Q: What does transition-state theory on optB88-vdW//r2SCAN+rVV10 (no better than guessing on published processes) give for the initial uptake of HfCl4 after the inhibitor acetic acid (100 Pa; a layer with a one-molecule gap in each cell wherever it stays) on bare Cu(111) vs. AlN(0001) with every outermost Al atom capped, NH2:NH3 = 3:1 (precursor at 10 Pa) (remark: r2SCAN+rVV10 missed its lab check on sticking probabilities; first steps on ideal surfaces, not a film's selectivity; this approach missed its lab check on selectivity; uptake on Cu(111) is rough)?
A: The log10 of the uptake rate on Cu(111) over that on AlN (150 °C) is 0.0 and the log10 of the uptake rate on Cu(111) over that on AlN (250 °C) is 0.3.